Calculated properties

Formula & Space group & Theory & Formation energy [eV per atom] \\
\hline
CdCeInPd & F-43m & PBE & -0.45 \\
C5ErNb4 & P-1 & r2SCAN & -0.63 \\
Zr2Te5S & Pm & r²SCAN+D4 & -0.91 \\
AlBCs2S4 & Pmmn & r²SCAN+rVV10 & -1.26 \\
SrCdBiH & P3m1 & r2SCAN & -0.55 \\
BiLi2Mg & Fm-3m & r2SCAN & -0.35 \\
Zr7Sn & P-6m2 & r2SCAN & -0.15 \\
B2KNaO4 & C2 & HSE06 & -2.33 \\
H3LuRh & Pm-3m & r2SCAN & -0.56 \\
ZnAl2SiSe2 & I-4m2 & r²SCAN+rVV10 & -0.50 \\
AuF6Hg2Ta & P-31m & r2SCAN & -2.37 \\
TaNS & R-3m & r²SCAN+rVV10 & -1.27 \\